formula & symmetry & case & functional & remark & broken-bond density [per nm²] & longitudinal elastic constant normal to the plane [GPa] \\
\hline
LiF & Fm-3m & cleavage on the (210) plane, cut between atomic planes 0.89 Å apart, with Li and F outermost on both sides & r2SCAN & - & 33.7 & 161 \\
hexagonal Re & P63/mmc & cleavage fracture on (10-10) planes, cut between atomic planes 1.59 Å apart & r2SCAN & in r2SCAN the structure is unstable, or nearly so, even before it's strained & 48.8 & 645 \\
cubic CaO & Fm-3m & cleavage fracture on (211) planes, cut between atomic planes 0.98 Å apart, with Ca and O outermost on both sides & r2SCAN & - & 28.4 & 225 \\
hexagonal Os & P63/mmc & cleavage fracture on (10-10) planes, cut between atomic planes 1.58 Å apart & r2SCAN & - & 50.8 & 790 \\